Simulation summary

* amorphous InGaZnO4 (cooled at 270 K/ps), O atom (neighbours Zn at 1.98 Å (which has 4 O), In at 2.04 Å (5 O), Zn at 2.10 Å (4 O), Zn at 2.11 Å (4 O); 2.33 Å from the defect) at interstitial H (charge 0; as H on metal; nearest metals Zn at 1.7 Å, Ga at 2.4 Å, Zn at 2.5 Å, Ga at 2.8 Å and In at 3.0 Å): LAK on r²SCAN geometries (remark: a learned potential made the glass; the structure isn't a minimum in HSE06; this form is never the stable one in HSE06) isotropic ¹⁷O hyperfine constant a_iso -52.1 MHz, smallest-magnitude principal value of the ¹⁷O hyperfine tensor -29.4 MHz, principal value of A(¹⁷O) with the second-largest magnitude -29.8 MHz, largest-magnitude principal value of the ¹⁷O hyperfine tensor -97.0 MHz